DFT results

r2SCAN-D4 predicts that SiO2 with ATO topology at 306 K and 4 bar (10% CF4, balance N2, regeneration at 0.02 bar) has a working capacity of 0.577 mmol/g.